DFT results

gaseous [Mg(SiMe3)2]2
functional: PBE0-D3(BJ)
shortest Mg-Si distance, centre to ligand: 2.590 angstrom
longest center-to-ligand Mg-Si distance: 2.809 angstrom
intrinsic atomic orbital partial charge on the central magnesium: 1.14 e
Bader partial charge on the Mg centre: 1.43 e
through-space distance between the two central atoms: 2.784 angstrom

Mg_Mo at the (112)[1-10] STGB in C11b MoSi2, areal solute density 1.22 atoms/nm²
functional: r²SCAN
minimum Mg–Si separation: 2.66 angstrom
increase in normal expansion over the pure, solute-free grain boundary: 0.09 angstrom